First-principles data

orthorhombic AlGa₂SbAs₂ (100) (No. 44), slab thickness = 4.1 Å
functional: RPBE
remark: doubtful: it includes the strain energy of another functional's geometry
surface formation energy: 0.4 J m⁻²

wurtzite beryllium telluride (11-20), slab thickness = 16.0 Å
functional: SevenNet-0 (machine-learned potential)
surface formation energy: 0.4 J m⁻²